Computed values

| formula | space group | case | theory | result |
|---|---|---|---|---|
| ordered GaP0.4As0.4Sb0.2(1 0 0) slab | C2, #5 | 13.4 Å thick film | r2SCAN | ionization potential 4.9 eV |
| Rb2PdO2(0 1 0) slab | Cmc21, #36 | 16.8 Å thick film | r2SCAN+D3(BJ) | calculated band-gap energy 0.5 eV |